Computed values

## dissociation of surface-bound cyclo[C(CH2CH3)(SiH3)CHCHCHCH] into cyclo[C(CH2CH3)(SiH2)CHCHCHCH]* and H* on NiSi2(111) terminated by Si
RPBE//rev-vdW-DF2 results
remark: not checked against measurements
energy of reaction with all species adsorbed separately: -0.63 eV